Calculations on tungsten at the carbon position in 4H-SiC (4H polytype, hexagonal (h) C site, charge +3, 1 unpaired electron, W relaxed off the site, like an interstitial beside a vacancy) with GGA-PBEsol (remark: from a small supercell, whose images affect the defect strongly) yield a minimum principal value of the onsite force-constant tensor Φii of the tungsten atom of 21.9 eV/Å², an on-site IFC of W (intermediate axis) of 37.0 eV/Å² and an on-site force constant of W along the stiffest direction of 37.7 eV/Å².